NiCrV₂ [P4/mmm, No. 123]
functional: r2SCAN
L* value: 78
redness (a*): 0.00
b* value: -5
C*: 5

PuAgO₃ [Pnma, No. 62]
functional: r2SCAN+U
Pu magnetic moment: 2.80 Bohr magnetons

Al₂Fe₃Ge₃ [P-1, No. 2]
functional: r2SCAN
atomic volume: 13.5 Å^3/atom

CrHfSi [P4/nmm, No. 129]
functional: r2SCAN
mean Bader effective charge QB of Hf: 1.38 e
mean Bader effective charge QB of Cr: 0.37 e
mean Bader effective charge QB of Si: -1.75 e